DFT results

Task: estimate the LAK on r²SCAN geometries result for a Ga atom (bonded to 4 O; 3.39 Å from the defect) at an O vacancy holding one H (charge -1; as H on metal; the missing O was bonded to 2 In and 2 Zn; nearest metals Zn at 1.6 Å, Zn at 2.2 Å, In at 2.3 Å, In at 2.6 Å and Zn at 3.1 Å) in am-InGaZnO4 (remark: such values missed their lab check; a learned potential made the glass; it may ionize in a larger cell; metals trap two of the electrons, and in HSE06 such forms are almost never as stable as charge +1; includes a lasting rearrangement of the glass; the sign means little, as η is near 1).
Answer: C_Q (e²qQ/h) of ⁷¹Ga -7.2 MHz

Q: What does HSE06 on r²SCAN geometries give for a Ga atom (with a share of the trapped electrons; neighbours O at 1.84, 1.89 and 1.93 Å; nearest metal Ga at 2.49 Å; 1.61 Å from the defect) at an O vacancy (charge 0; the missing O was bonded to 3 Ga; nearest metals Ga at 1.6 Å, Ga at 1.6 Å, Ga at 3.0 Å, Ga at 3.1 Å and Ga at 3.8 Å) in am-Ga2O3 (remark: such values missed their lab check; a learned potential made the glass)?
A: The C_Q (e²qQ/h) of ⁷¹Ga is 18.6 MHz and the quadrupolar asymmetry parameter η_Q is 0.75.

Task: estimate the r²SCAN with semicore states result for a Ga atom (bonded to 4 O at 1.80 to 1.86 Å) in amorphous In-Ga-Zn-O (In:Ga:Zn = 3:1:1) (quenched sample no. 1, free of defects) (remark: such values missed their lab check; a learned potential made the glass).
Answer: C_Q (e²qQ/h) of ⁷¹Ga -15.4 MHz

Q: What does HSE06 on r²SCAN geometries give for a Ga atom (bonded to 4 O; 2.50 Å from the defect) at interstitial H (charge +1; as a hydroxyl; nearest metals Ga at 2.4 Å, Ga at 2.5 Å, Ga at 2.5 Å, Ga at 2.7 Å and In at 3.2 Å) in amorphous In-Ga-Zn-O (In:Ga:Zn = 1:3:2) (remark: such values missed their lab check; a learned potential made the glass)?
A: The C_Q (e²qQ/h) of ⁷¹Ga is -29.1 MHz.

Task: estimate the HSE06 on r²SCAN geometries result for a Ga atom (bonded to 5 O; 2.95 Å from the defect) at interstitial H (charge -1; as a hydroxyl; nearest metals Ga at 2.4 Å, In at 2.5 Å, Ga at 2.8 Å, Ga at 2.9 Å and In at 3.0 Å) in amorphous In-Ga-Zn oxide (In:Ga:Zn = 1:2:1) (remark: such values missed their lab check; a learned potential made the glass; it may ionize in a larger cell; metals trap two of the electrons, and in HSE06 such forms are almost never as stable as charge +1; includes a lasting rearrangement of the glass).
Answer: C_Q (e²qQ/h) of ⁷¹Ga -16.1 MHz

Task: estimate the LAK on r²SCAN geometries result for a Ga atom (bonded to 5 O; 3.75 Å from the defect) at an O vacancy (charge +2; the missing O was bonded to 1 In, 1 Ga and 1 Zn; nearest metals Zn at 2.0 Å, Ga at 2.5 Å, In at 2.5 Å, Zn at 3.2 Å and Ga at 3.6 Å) in amorphous In-Ga-Zn-O (In:Ga:Zn = 4:2:3) (remark: such values missed their lab check; a learned potential made the glass).
Answer: C_Q (e²qQ/h) of ⁷¹Ga -17.3 MHz

Task: estimate the HSE06 on r²SCAN geometries result for a Ga atom (bonded to 4 O at 1.80 to 1.98 Å) in amorphous In-Ga-Zn-O (In:Ga:Zn = 1:3:6) (quenched sample no. 2, free of defects) (remark: such values missed their lab check; a learned potential made the glass).
Answer: C_Q (e²qQ/h) of ⁷¹Ga 31.6 MHz